DFT results

Compound & Symmetry & Theory & Remark & E_mix (ref. Nb4Pd and Zr4Pd, both Fmmm) [meV/atom] \\
\hline
Zr5Nb3Pd2 & No. 38 & DFT (PBEsol) & doubtful: the cell and its end members may not have kept one structure & 101.6 \\